Crystal; Space group; Case; Theory; Remark; Result; experiment
In2 S1 Se1; P-6m2, No. 187; S_In^× (next to 1 In and 3 S), under +0.8% of biaxial strain in the (0001) plane, 32-atom cell; PBE+D3(BJ); -; "calculated largest Eg near the Fermi energy 0.586 eV; calculated E_gap (HOMO-LUMO) 0.000 eV"; -
Ge4 Hf1 Si4 Ti1 Zr2; C2, No. 5; -; PBEsol; -; "electronic density of states near the Fermi level (within about 0.4 eV) 0.339 states/eV per atom; mixing enthalpy with respect to C2 ZrTiGe2Si2 and C2 ZrHfGe2Si2 0.209 meV per atom"; -
Ge2 O3 Se5 Sn2; -; nanosheet; PBEsol; -; calculated band gap 0.0 eV; -
Ge5 N8 Si1; F-43m, No. 216; C_N (next to 4 Ge), 3.12% C; PBEsol; -; "a-axis length 8.183 Å; average distance from the dopant site to its 4 nearest neighbors 1.971 Å; per-atom volume change ΔV/V0 0.527 %"; -
Ca1 O6 Sr1 Ti2 (100) surface; I-42m, No. 121; 10.8 Å film; r²SCAN; -; ionisation energy 6.5 eV; -
B2 ruthenium aluminide; -; In_Al, 1 in 16; PBEsol; -; substitution energy E_sub 1.9 eV; -
Ag3 Li1; P63/mmc, No. 194; V_Li^×, 24-atom cell, Ag-rich; PET-OMat-S (machine-learned potential); -; defect formation energy 0.8 eV; -
MnReSb8; P1; -; MACE-MPA-0 (machine-learned potential); -; V/N 27 A^3/atom; -
Cd8 S3 Se5 Te4 Zn4; P1, No. 1; -; r²SCAN; -; V/N 28 A^3/atom; -
Ti8CN3; Cmmm; -; LDA; doubtful: it includes the strain energy of another functional's geometry; formation energy per atom -1.5 eV/atom; -
Li3As (lithium arsenide); Fm-3m, No. 225; V_As^×, 64-atom cell, Li-rich; MACE-MPA-0+D3(BJ) (machine-learned potential); -; defect formation energy 1.0 eV; -
ZnF2; -; (001) film, about 8 Å thick, with Cd for the outermost Zn; PBEsol; -; ionisation energy 6.5 eV; -
C1 Hf2 N3 Zr2 (11-20) surface; P-3m1, No. 164; 6.3 Å film; LDA; doubtful: it includes the strain energy of another functional's geometry; surface energy per unit area 3.3 J/m2; -
Ag1 K1 O2; Cmcm, No. 63; Sr_K, 25% Sr; HSE06; doubtful; calculated largest Eg near the Fermi energy 1.220 eV; -
Pd2 Si2 Th1 (100) surface; I4/mmm, No. 139; 10.4 Å film; LDA; -; surface energy per unit area 1.9 J/m2; -
Sb2Se3 (antimony selenide); Pnma, No. 62; nanosheet, 1 layer; PBE+D3; -; CBM depth below vacuum 4.5 eV; Sb2Se3 (Pnma): electron affinity = 4.15 eV